Simulation summary

With r2SCAN, we obtain for Hf4FeCoP2 (space group Pm) a mean Bader basin volume V_Bader of Hf of 14.2 Å^3, a mean Bader basin volume V_Bader of Fe of 17.3 Å^3, a mean Bader basin volume V_Bader of Co of 16.9 Å^3 and a mean Bader basin volume V_Bader of P of 19.5 Å^3.

With r2SCAN, we obtain for MnCu3 (space group Pmmn) a Mn-3d N(EF) per eV per Mn atom of 0.36 and a Cu-3d N(EF) per eV per Cu atom of 0.081.

With r2SCAN, we obtain for BaRhIn6 (space group P4/mmm) a N(EF) of 0.37 per eV per atom.

Calculations on CrW2Se4S2 (space group Pc) with r²SCAN+rVV10 yield an elastic stiffness C46 of -4.6 GPa.

Calculations on C28H24Co2N6O12 (space group P-1) with r²SCAN+rVV10 yield a volume per atom of 9.4 Å^3/atom.

Calculations on ScCo4In (space group P63mc) with r2SCAN yield a calculated E_gap of 0.00 eV.

With r2SCAN, we obtain for Y5RuGe2 (space group Pnma) a N(EF) of 0.55 per eV per atom.

Calculations on GdCuO2 (space group R-3m) with r²SCAN shifted to the HSE06 gap yield an ordinary refractive index at 589 nm of 2.24 and a refractive index nc at 589 nm of 2.07.

With r²SCAN+rVV10, we obtain for Y5PdTe4 (space group I4/m) a N(EF) of 0.61 per eV per atom.

With r2SCAN, we obtain for RbPtOsO6 (space group Imma) an E_f of -1.09 eV per atom.

With r2SCAN, we obtain for La6CoRh2Pd (space group R3) a La-5d N(EF) per eV per La atom of 0.79, a La-4f N(EF) per eV per La atom of 0.086, a Co-3d N(EF) per eV per Co atom of 0.37, a Rh-4d N(EF) per eV per Rh atom of 0.18 and a Pd-4d N(EF) per eV per Pd atom of 0.10.

With r2SCAN, we obtain for BaSr2Ag4 (space group Immm) a calculated E_gap of 0.00 eV.

With r²SCAN + spin-orbit coupling, we obtain for LiAlS3O6Cl4 (space group Pnma) a spin splitting ΔEVB of 0.00 meV, a linear-in-k valence-band spin-splitting parameter of 0.00 eV Å, a conduction-electron spin splitting of 0.00 meV and a coefficient α of the linear-in-k spin splitting in the conduction band of 0.00 eV Å.

With r2SCAN, we obtain for Ni12ZnGe3 (space group P4/mmm) a total magnetic moment per atom of 0.16 μB/atom.

With r2SCAN, we obtain for FeZn3 (space group P63/mmc) a total magnetic moment per atom of 0.27 μB/atom.

With r2SCAN, we obtain for SrMg3Au3 (space group P63/m) a nearest-neighbour bond length d(Mg–Au) of 2.71 angstrom and a nearest-neighbour bond length d(Sr–Au) of 3.11 angstrom.